First-principles data

tetragonal La2O7Sc2Sr [I4/mmm]
functional: HSE
enthalpy of formation: -3.48 eV/atom

Gd7ScV8F48 [Fm-3m]
functional: r2SCAN+U
enthalpy of formation: -3.73 eV/atom